CdBaSbCl (P4/nmm, no. 129) / r²SCAN / shear modulus 17 GPa / modulus of elasticity 45 GPa
Fe3Co3Rh2 (Cm) / r²SCAN / volume per atom 12.3 Å³ per atom
Sn2Co2Ge (P-3m1, no. 164) / r²SCAN / net spin moment 0.00 μB/atom
Co3Fe5 (Im-3m, no. 229), (1 1 0) face / r²SCAN / γ_surf 2.71 J/m^2
GaPd5Co2S2 (I4/mmm, no. 139) / a learned potential, on a structure that the potential relaxed and DFT didn't / volume of the MLFF-optimized structure without DFT optimization 13.83 Å³ per atom / MLFF formation energy E_form of the MLFF-optimised structure without DFT re-optimisation -0.361 eV atom⁻¹ / machine-learned force field energy above the hull of competing phases (MLFF-optimised geometry, not optimised by DFT) 90 meV per atom
TiY4F16 (P21, no. 4) / r2SCAN+rVV10 / net spin moment 0.00 μB/atom
V6La3SrLi4O18 (P4/mmm, no. 123), double counting: fixed, bands: pbesol, kelvin: 600 / PBEsol+DMFT at 600 K with a fixed double counting / proportion of states on the magnetic ions at the poorer edge of the DMFT band gap, defined as 0 if the gap is absent or set by a broad band 0.00 %
BiZn3 (P3, no. 143) / r2SCAN+rVV10 / E_form 0.08 eV atom⁻¹
VBaO3 (R-3m, no. 166) / r²SCAN / bulk modulus 125 GPa
Cs5KCd2O10N2 (P-1, no. 2) / r²SCAN / bulk modulus 23 GPa
In3AuAgAsTe4 (C2, no. 5) / r2SCAN+rVV10 / shear modulus 12 GPa / modulus of elasticity 32 GPa
WNbSrO6 (Pmn21, no. 31) / r²SCAN (remark: the magnetic order is undecided) / net spin moment 0.04 μB/atom